Simulation summary

| Crystal | Symmetry | Case | Functional | ΔE_Cl* (RPA) [eV] | E$_{ads}$^RPA(OH) [eV] | RPA adsorption energy of Cl relative to that of OH [eV] |
|---|---|---|---|---|---|---|
| HoNiCu4 | P-6m2 | (10-10) surface, sites: 1 | RPA, on RPBE's structures | -2.74 | -2.23 | -0.50 |